DFT results

When NbTaInC (P-3m1, #164) is calculated with r2SCAN meta-GGA, the ΔHf is -0.52 eV/atom.